First-principles data

According to PBEsol, W3HfO8 (No. 12) has a mean distance from the W site to its 6 nearest neighbours of 2.014 Å.
According to MACE-MPA-0 (machine-learned potential), GaAs (No. 194) has a shear modulus (Hill average) of 24.06 GPa, a Young's modulus (Hill average) of 64.84 GPa and an energy relative to the wurtzite structure of 322.8 meV/atom. As measured, GaAs (F-43m) has a shear modulus of 46.6 GPa. As measured, GaAs (zincblende, F-43m) has a Young's modulus of 120 GPa.